{"compound": "the 180° domain wall on (010) in polar orthorhombic (Pca21) HfO2", "system": "with the tetragonal pattern reversed and the polar layers in register, which is locally Pbca", "method": "r2SCAN+rVV10", "average bond length of Hf in the domain interior [Å]": 2.143, "mean bond distance around Hf atoms at the domain wall [Å]": 2.142, "⟨d(Hf)⟩, saddle point of wall motion [Å]": 2.180}
{"compound": "180° DW on (010) in o-Hf0.5Zr0.5O2 (Pca21)", "system": "with the tetragonal pattern reversed and the polar layers in register, which is locally Pbca, cations ordered in planes that alternate along c, at -2% biaxial strain across the polar axis", "method": "r2SCAN+rVV10", "average bond length of Hf in the domain interior [Å]": 2.126, "average bond length of Zr in the domain interior [Å]": 2.142, "mean bond distance around Hf atoms at the domain wall [Å]": 2.125, "mean bond distance around Zr atoms at the domain wall [Å]": 2.140, "⟨d(Hf)⟩, saddle point of wall motion [Å]": 2.164, "⟨d(Zr)⟩, saddle point of wall motion [Å]": 2.175}